compound & space group & system & functional & result \\
\hline
HgBe7Se6Te2 & No. 38 & - & PET-OMAD-S (machine-learned potential) & modulus of rigidity (Hill average) 38.94 GPa; Hill-averaged Young's modulus 97.79 GPa \\
ordered InP0.6Sb0.4 & No. 119 & - & SevenNet-0 (machine-learned potential) & ΔHf -0.14 eV per atom \\
CoNi3Cu8 & Pm-3m & - & DFT (r2SCAN) & DOS within ~0.4 eV of EF 0.581 states/eV per atom; degree of spin polarisation around EF -7.14 %; largest local spin magnetic moment μ_spin 1.950 Bohr magnetons \\
LaAgO2 & P-6m2 & - & PW91 & calculated bandgap energy 0.00 eV \\
Sb2SSeTe & No. 160 & - & PET-MAD-S 1.6+D3(BJ) (machine-learned potential) & ΔHf -0.26 eV per atom \\
kesterite SnZnCu2Se4 & No. 82 & uniaxial strain ε = -2.25% along [001] & DFT (PBE) & total energy per atom referenced to zero strain 1.585 meV atom⁻¹; tension-positive uniaxial stress -0.893 GPa \\
ZrTi2PdSi4 & Pm & - & PET-OMat-S (machine-learned potential) & modulus of rigidity (Hill average) 52.99 GPa; Hill-averaged Young's modulus 140.5 GPa \\
NiAs-type CrSb & - & - & DFT (PBE) & lowest q = 0 optical phonon frequency ν_opt (minus sign if imaginary) 127.5 cm-1 \\